Simulation summary

With ωB97M-V//PBE0-D3(BJ) in PySCF, we obtain for the gas-phase reaction ReF6 + H2O → ReF5(OH) + HF (remark: not checked against measurements; spin-orbit coupling is treated only roughly) a reaction enthalpy at 298 K of 1.2 kJ/mol.
Calculations on electron ionization of gaseous HBr with loss of a neutral hydrogen atom to leave Br⁺ + 2e⁻ with CCSD(T)//ωB97X-D3(BJ) (remark: not checked against measurements) yield a 0 K thermochemical limit for the reaction of 15.34 eV.
With r2SCAN + defect scattering theory, we obtain for Cl in an interstitial position (Cl_i) in CoSi (cobalt monosilicide) (space group P213) (remark: not checked against measurements; only the initial slope, as a whole at.% may add far less; may not be converged with the cell's size; a host atom left its site as it relaxed) a dρ_0/dc (c → 0) of 1600 μΩ cm per at.%.
With transition-state theory on HSE06-D3(BJ)//r2SCAN+rVV10, we obtain for the reaction O-H* + HfI4 → O-HfI3* + HI at a full inhibitor layer of trimethoxy(propyl)silane (bound by Si(nPr)(OMe)3 + H* → SiC5H13O2* + CH4O; 2.8 per nm²), less one molecule per cell, on OH-terminated amorphous SiO2 (4.1 OH nm⁻²) (surface cell area 1.45 nm², p = 10 Pa) (remark: not checked against measurements; one patch of a glass that a learned potential made; the slab has a lower form; with estimated vibrations) a log10 of the net rate per site in s⁻¹ at 150 °C, ignoring competing reactions of 4.0, a log10 of the net rate per site in s⁻¹ at 250 °C, ignoring competing reactions of 3.9 and a log10 of the net rate per site in s⁻¹ at 350 °C, ignoring competing reactions of 3.9.
With DFT (r2SCAN), we obtain for F on N's site next to interstitial H in wurtzite GaN (space group P63mc) (charge +1, C1 symmetry, atom: the defect's H, with 2 Ga and 1 F as neighbours) an Einstein wavenumber ν̃_E in the stiffest direction with the remaining atoms held fixed of 1882 cm^-1, an Einstein-oscillator wavenumber ν̃_E for one atom vibrating along its second-stiffest axis in an otherwise rigid lattice of 1020 cm^-1 and an Einstein wavenumber along the softest principal axis (all other atoms fixed) of 754 cm^-1.
Calculations on lanthanum- and cerium-doped Pca2_1 ZrO2 with the two dopants on 6.25% and 3.12% of the cation sites respectively and 1.56% of the O sites vacant for charge compensation (no applied stress, Zr29La2CeO63 quasirandom supercell (one configuration), homogeneous reversal via polar-spacer layer interchange) with DFT (r2SCAN) (remark: the same calculation in r2SCAN+rVV10 missed its lab check; real films switch at far lower fields) yield an ideal coercive field from the steepest point of the switching energy profile, forward of 6.8 MV/cm and an intrinsic E_c from the steepest slope of the path (backward) of 5.1 MV/cm.
With DFT (r2SCAN), we obtain for a Ga atom (bonded to 4 O; to 5 O without the defect; 2.41 Å from the defect) at interstitial H (charge -1; as a hydroxyl; nearest metals Zn at 2.4 Å, Ga at 2.4 Å, Zn at 2.5 Å, In at 2.7 Å and In at 2.8 Å) in non-crystalline InGaZnO4 (remark: such values missed their lab check; a learned potential made the glass; metals trap two of the electrons, and in HSE06 such forms are almost never as stable as charge +1) a C_Q (e²qQ/h) of ⁷¹Ga of -13.2 MHz and an asymmetry parameter η of the electric field gradient tensor of 0.61.
With DFT (r2SCAN), we obtain for B-site Fe (Fe_B) in c-boron arsenide a Bader charge of the Fe atom in charge state +1 of 0.31 e, a Bader charge of the Fe atom in charge state 0 of 0.32 e and a Bader charge of the Fe atom in charge state -1 of 0.29 e.
With HISS, we obtain for nitrogen on the oxygen site near the interface of a-HfO2 on a-InGaZn4O7 (within non-crystalline InGaZn4O7, 2.7 Å from interface no. 1) (remark: one site in one model; includes a wider rearrangement of the stack; the same calculation in HSE06 missed its lab check) an E(+3/+2) − E_V, with E_V of amorphous InGaZn4O7 of 1.95 eV and an E(+2/0) − E_V, with E_V of amorphous InGaZn4O7 of 2.32 eV.
With DFT (r2SCAN), we obtain for interstitial N in Al3Y (space group P63/mmc) (remark: not checked against measurements) an E_f − E_f,min for N sites, Al-rich limit bounded by zero native defect formation energy of 0.00 eV, an E_f − E_f,min for N sites, Y-rich limit bounded by zero native defect formation energy of 0.00 eV and a formation energy above that of the most favorable N site, for chemical potentials at the middle of their allowed range of 0.00 eV.
Calculations on Sc-doped monoclinic Hf0.5Zr0.5O2 (P21/c) with Sc on 6.25% of cation sites and charge-compensating vacancies on 1.56% of O sites (Hf15Zr15Sc2O63 SQS supercell, one configuration, matched to the polar phase's (001) plane at 0% biaxial strain, own lowest-energy orientation) with DFT (r2SCAN) (remark: not checked against measurements) yield an average clamped static dielectric constant of 18.6, a zero-frequency out-of-plane permittivity, strain-clamped, with the long axis along the film normal and an in-plane twofold axis of 15.9, a tr(ε_∞)/3 of 4.68, a lowest principal clamped static permittivity ε^S of 15.6, a middle eigenvalue of the static dielectric tensor at fixed strain of 20.1 and a largest eigenvalue of the static dielectric tensor at fixed strain of 20.2.
With r2SCAN-D4//ωB97X-D3(BJ), we obtain for gaseous MoO2Cl2(NHMe2) (name: dichloro(dimethylamine)dioxomolybdenum) (remark: not checked against measurements) a vertical ionization energy of 10.16 eV, an adiabatic ionization potential (cation consists of loosely bound fragments) of 8.27 eV, a vertical electron affinity of 1.36 eV, an adiabatic electron affinity (EA_a) of 2.00 eV and a vertical detachment energy of the anion of 2.24 eV.
Calculations on the reaction Rh(EtCp)(chd)(g) + 69/2 H2O2(g) → Rh(s) + 13 CO2(g) + 43 H2O(g) (chd: 1,3-cyclohexadiene) with r2SCAN+rVV10//rev-vdW-DF2 (remark: this method missed its lab check, putting depositions too far uphill) yield a ΔE_elec of reaction of -110.42 eV, a Δ_rG at 200 °C, p_i = 1 bar for every gas of -124.45 eV, a Δ_rG at 300 °C, p_i = 1 bar for every gas of -127.23 eV and a Δ_rG at 400 °C, p_i = 1 bar for every gas of -129.92 eV.
Calculations on AlN (wurtzite), Lu content 33.3% of cation sites ((0001) film, -3% epitaxial strain, one Al32Lu16N48 SQS supercell) with r2SCAN+rVV10 yield a mean BEC of Al perpendicular to c of 2.61 e, a mean Z*_33 of Al (3 ∥ c) of 2.72 e, a mean BEC of Lu perpendicular to c of 2.91 e, a mean Z*_33 of Lu (3 ∥ c) of 3.03 e, a mean BEC of N perpendicular to c of -2.71 e and a mean Z*_33 of N (3 ∥ c) of -2.82 e.
Calculations on the removal of one surface atom as Mo(g) on initially bare Mo(110), after adsorbing 7.2 F per nm² (0.84 nm² cell) with RPBE//r2SCAN+rVV10 (remark: not checked against measurements; an upper bound) yield a lowest-energy removal cost among the sites examined, any ligands taken off the surface of 5.91 eV.
Calculations on a Ga atom (neighbours O at 1.80, 1.82 and 1.85 Å; H at 1.67 Å; nearest metal Ga at 2.83 Å; 1.67 Å from the defect) at an O vacancy holding one H (charge +1; as H on metal; the missing O was bonded to 2 Ga and 1 Zn; nearest metals Ga at 2.0 Å, Ga at 2.0 Å, Zn at 2.9 Å, Ga at 3.2 Å and Ga at 3.3 Å) in amorphous multicomponent oxide with In, Ga and Zn cations in a mole ratio of 1:3:2 with r2SCAN ΔSCF (remark: not checked against measurements; a learned potential made the glass; without the cell's charged background, about 0.2 eV higher per unit of positive charge) yield a ΔBE(Ga 2p) relative to the Ga mean in the defect-free film of 0.66 eV.
With one-shot HSE06 on r2SCAN+rVV10 orbitals and geometries, we obtain for an isolated slab with 6 metal-atom layers built from bulk P42/nmc HfO2 in the (001) orientation (indices based on a 3.6 × 3.6 × 5.2 Å unit cell, F substituted for 2 O per 25 Å² on each face, 2 F per O removed) (remark: not checked against measurements; it may have no barrier to the lower form; only metastable) a surface energy (mean of both faces, relative to the crystal and free HF and H2O at 0 K) of -0.79 J m⁻², an E_rel w.r.t. bulk monoclinic P21/c, HF(g) and H2O(g) at 0 K of -52.4 meV per cation, an oxygen-to-fluorine substitution energy of the bare film per O replaced by 2 F (reactant HF, byproduct H2O, negative if favorable) of -1.681 eV and an IE shift vs. bare film (from bulk E_v, avg. of both faces) of 0.41 eV.
With DD-r2SCAN, we obtain for a vacancy of O in Si2N2O (space group Cmc21) (net spin 1 μB at charge -1 and 0 μB at charge -2) a (-1/-2) double acceptor level above the valence band of 7.33 eV and a (-1/-2) double acceptor level below the conduction band of 0.72 eV.
Calculations on the dissociative (e, 2e) ionization of an isolated InH3(NH3) molecule into free NH3 and the loosely bound complex InH3⁺ with ωB97M-V//ωB97X-D3(BJ) (remark: not checked against measurements) yield a 0 K thermochemical limit for the reaction of 10.36 eV.
With transition-state theory on r2SCAN+rVV10, we obtain for the reaction As-Se + H2O → As-OH + H-Se of one molecule with one As-Se bond in glassy As2Se3 (single typical site: bond length 2.5 Å, As under attack with 3 Se neighbors, departing Se with 2 As neighbors and a bond angle of 88°) (remark: not checked against measurements; a learned potential made the glass; the attacked bond doesn't fully break; no tunnelling or back reaction) a log10(A/s⁻¹) at 900 °C (ZPE term included in A) of 12.9.
Calculations on (Mg, Mo)-codoped w-AlN with Mg on 6.25% and Mo on 2.08% of cation sites (fully relaxed Al44Mg3MoN48 supercell, one special quasi-random structure) with DFT (LDA) yield a √(C_33^D/ρ) of 10.28 km/s.
Calculations on an isolated K⁰–In⁰ atom pair (energies in the center-of-mass system, collision at zero impact parameter, lowest state found) with scalar-relativistic Hartree-Fock (remark: not checked against measurements) yield a r_min at 1 eV of 2.588 angstrom, a r_min at 3 eV of 2.212 angstrom, a r_min at 10 eV of 1.799 angstrom, a r_min at 30 eV of 1.457 angstrom, a r_min at 100 eV of 1.111 angstrom and a r_min at 300 eV of 0.834 angstrom.
With ωB97M-V/SMD//B3LYP-D4, we obtain for Ge–Si bond cleavage in Ge(SiH3)(OH)2-SiH3 (a cluster model of SiGe) by H3PO4 in aqueous solution (3 more waters included explicitly, 1 mol dm⁻³ etchant, proceeds directly with no adduct) (remark: this method missed its lab check) a reactant-complex free energy at 25 °C, referenced to the free reactants of 14.8 kJ/mol, a free energy at 25 °C of the bond-cleaved intermediate with a new group on the centre, relative to the isolated reactants of 151.1 kJ/mol, a ΔG(TS2, 2 H transfers) vs. separated reactants at 25 °C of 158.8 kJ/mol and a Gibbs free energy change from the separated reactants to the product complex at 25 °C of -15.3 kJ/mol.
Calculations on O-site F neighboring O-site F (F_O–F_O) in sapphire (alumina) (charge-state-specific ground-state geometry) with hybrid DFT (HSE06) (remark: not checked against measurements) yield a (0/-2) transition level above the valence band of 7.74 eV, a pressure dependence of the (0/-2) level above E_V, d(E_T − E_V)/dP of 14 meV/GPa and a pressure coefficient of E_C − ε(0/-2) of 38 meV/GPa.